When hexagonal ordered Ta0.5Nb0.5Cr2 (P63mc, #186) is calculated with WC (remark: doubtful: it includes the strain energy of another functional's geometry), the energy of mixing ΔE_mix (reference states: TaCr2 and NbCr2, both in space group P63/mmc) is 0.006 meV per atom.